formula, symmetry, system, theory, remark, result
rhombohedral bismuth telluride, -, K(i), HSE06 + a hydrogenic model with r2SCAN's band mass, "a lower state may be missing; spin-orbit coupling matters here, and is left out; this method missed its lab check", trap level Et − Ev (1+/0) 0.86 eV; trap depth Ec − Et (1+/0) 0.00 eV
β-gallium oxide, C2/m, "Re(Ga), 6-fold O-coordinated Ga site, mean distance 2.00 Å, total magnetic moment 2 μB for q = +2 and 3 μB for q = +1", r2SCAN, this method missed its lab check, trap level Et − Ev (2+/1+) 1.13 eV; trap depth Ec − Et (2+/1+) 1.89 eV
Pb2ZrTiO6 (PZT 50/50), R3m, Ag(Zr), HSE06, less sure for a partly filled d or f shell; the host's gap is unsure, trap level Et − Ev (3+/1-) 0.67 eV; trap depth Ec − Et (3+/1-) 3.24 eV; trap level Et − Ev (1-/2-) 0.71 eV; trap depth Ec − Et (1-/2-) 3.21 eV; trap level Et − Ev (2-/3-) 1.01 eV; trap depth Ec − Et (2-/3-) 2.91 eV
zinc-blende CdS, F-43m, Pb on Cd's site, HSE06, "spin-orbit coupling matters here, and is left out", trap level Et − Ev (2+/1+) 0.51 eV; trap depth Ec − Et (2+/1+) 1.59 eV; trap level Et − Ev (1+/0) 0.89 eV; trap depth Ec − Et (1+/0) 1.22 eV
Ge4S3Se, P-1, "F(S), chemically ordered alloy, 2i site, 3 Ge neighbors, mean bond length 2.44 Å", DD-RSH-CAM, this method missed its lab check, trap level Et − Ev (1+/1-) 0.97 eV; trap depth Ec − Et (1+/1-) 0.60 eV
sinoite (disilicon dinitride oxide), -, "O(N), spin-polarized, total moment 0 μB at charge state -1 and 1 μB at charge state -2, not the lowest-energy structure but a metastable one at charge state -1", DD-r2SCAN, one charge is never the lowest (negative U), trap level Et − Ev (1-/2-) 6.91 eV; trap depth Ec − Et (1-/2-) 1.14 eV
tetragonal magnesium fluoride, -, Er(Mg), DD-RSH-CAM, a lower state may be missing; the host's gap may be too wide; this method missed its lab check; 4f levels left out, trap level Et − Ev (1+/0) 12.27 eV; trap depth Ec − Et (1+/0) 1.95 eV; trap level Et − Ev (0/1-) 13.04 eV; trap depth Ec − Et (0/1-) 1.18 eV
cubic yttrium oxide, -, "Y-site vanadium, energetically preferred configuration in each charge state", r2SCAN, its two charges lie on unlike sites or axes; not checked against measurements, "trap level Et − Ev (1+/0) 2.22 eV; d(ET − EV)/dp, +1/0 level 13 meV/GPa; ∂(E_CBM − ε(+1/0))/∂P 14 meV/GPa"
Cl on Se's site in free-standing monolayer WSe2 (2H) under 2% biaxial compression, -, -, r2SCAN+rVV10 + spin-orbit coupling, such values missed their lab check, trap level Et − Ev (1+/0) 0.93 eV; trap depth Ec − Et (1+/0) 0.49 eV; (+1/0) transition level referenced to vacuum -4.09 eV; trap level Et − Ev (0/1-) 1.40 eV; trap depth Ec − Et (0/1-) 0.02 eV; (0/-1) transition level referenced to vacuum -3.63 eV
CdMg3Te4, P-43m, "Si(Te), alloy with ordered site occupancies", r2SCAN+rVV10 with HSE06 band edges, "spin-orbit coupling matters here, and is left out; the host's gap may be too narrow", trap level Et − Ev (2+/0) 0.76 eV; trap depth Ec − Et (2+/0) 1.99 eV; trap level Et − Ev (0/1-) 1.40 eV; trap depth Ec − Et (0/1-) 1.35 eV; trap level Et − Ev (1-/2-) 2.23 eV; trap depth Ec − Et (1-/2-) 0.52 eV
4H-silicon carbide, -, "(B(C) + S(C)) complex, energetically preferred configuration in each charge state", r2SCAN, its two charges lie on unlike sites or axes; not checked against measurements, "trap level Et − Ev (1+/0) 2.36 eV; d(ET − EV)/dp, +1/0 level 4 meV/GPa; ∂(E_CBM − ε(+1/0))/∂P -2 meV/GPa"
single Mg interstitial in a-C:H with 36% H content, -, average of the lowest-energy sites of the cells, r2SCAN+rVV10 on r2SCAN geometries, not checked against measurements; the glass is a bond-switching model; charge or spin leaves the guest in some cells, trap level Et − Ev (1+/0) 0.70 eV
C (carbon), Fd-3m, "(Ge(C) + Mg(C)) complex, M_tot = 0 μ_B at q = 0, M_tot = 1 μ_B at q = -1", DD-r2SCAN, it has rearranged away from the named sites, trap level Et − Ev (0/1-) 4.56 eV; trap depth Ec − Et (0/1-) 1.03 eV
Al3As4In, P-43m, "Ti(i), alloy with ordered site occupancies", r2SCAN with HSE06 band edges, a lower state may be missing; less sure for a partly filled d or f shell, trap level Et − Ev (2+/1+) 0.68 eV; trap depth Ec − Et (2+/1+) 1.47 eV
an extra Co atom in amorphous ZrSiO4, -, mean over cells' lowest sites, PBEsol on r2SCAN geometries, not checked against measurements; a learned potential made the glass; an electronic state is unsure, trap level Et − Ev (1+/0) 2.76 eV
interstitial O in amorphous InGaZnO4 (cooled at 270 K/ps), -, "at a site where it rests at charge 0 as a peroxide ion, with O bonded to Ga at 1.84 Å, Zn at 2.01 Å, and O bonded to In at 2.13 Å", HSE06 (relaxed in HSE06), "a learned potential made the glass; not checked against measurements, and a related check on crystals missed; one site in one model", trap level Et − Ev (0/2-) 1.25 eV